Computed values

r²SCAN gives trigonal ordered SnS0.75Se0.25Te in P3m1 (remark: doubtful: it includes the strain energy of another functional's geometry) a heat of formation of -0.20 eV per atom.
LDA predicts that rhombohedral Pb2SnCd2S5 in R3m has a heat of formation of -0.57 eV per atom.
LDA gives Sn2S3Se in P3m1 a heat of formation of -0.45 eV per atom.
SCAN predicts that orthorhombic TiGeO4 in Cmmm has a heat of formation of -2.62 eV per atom.
optB88-vdW predicts that B1 HgTe has a heat of formation of -0.15 eV per atom. In experiments on HgTe (cubic, F-43m), the formation enthalpy is -32.2 kJ/mol (298 K).
PET-OMAD-S (machine-learned potential) predicts that TiGeCSi in P3m1 has a heat of formation of -0.01 eV per atom.
vdW-DF-C09 gives rhombohedral Mn2CoAgSb2 in R3m (remark: doubtful: it includes the strain energy of another functional's geometry) a heat of formation of 0.25 eV per atom.
rev-vdW-DF2 gives rhombohedral Pb3Ge2 in R-3m (remark: doubtful: it includes the strain energy of another functional's geometry) a heat of formation of 0.18 eV per atom.
LDA predicts that rhombohedral B5N3Sb2 in R3m (remark: doubtful: it includes the strain energy of another functional's geometry) has a heat of formation of 0.13 eV per atom.
r²SCAN gives orthorhombic ordered SrHf0.5Ti0.5O3 in Amm2 a heat of formation of -3.60 eV per atom.
PBEsol gives hexagonal TaWMo2C4 in P-6m2 a heat of formation of -0.07 eV per atom.
PBEsol predicts that monoclinic Ba2CdO3 in C2/c has a heat of formation of -2.14 eV per atom.
PBE+U predicts that hexagonal BaCd2Cr6O12 in P-6 has a heat of formation of -2.21 eV per atom.
r²SCAN gives hexagonal MoSeTe in P-6m2 (remark: doubtful: it includes the strain energy of another functional's geometry) a heat of formation of -0.47 eV per atom.
PBE+D3(BJ) gives WZrS2Se2 in Pm a heat of formation of -0.94 eV per atom.
SevenNet-0 (machine-learned potential) gives tetragonal Sr2TiN2F2 in I4/mmm a heat of formation of -2.22 eV per atom.